Calculated properties

- alpha-Al2O3 in R-3c, Ge on Al's site next to N on O's site, charge -1, spin 1/2, about C1 symmetry, nucleus: O with 3 Al at 1.82 to 1.95 Å and 1 Ge at 2.21 Å, 2.21 Å from the atom with the most spin: r2SCAN on HSE06 geometries (remark: this charge is never the stable one) ¹⁷O NQCC 2.23 MHz, Voronoi atomic spin population ρ 0.057 electrons